DFT results

Within BEEF-vdW, a Pd$_{\mathrm{La}}$[0] center in LaPd$_7$ in Fm$\bar{3}$m, No. 225 (32-atom cell) (remark: doubtful) is found to have a density of states within about 0.4 eV of the Fermi level of 1.303 states/eV per atom.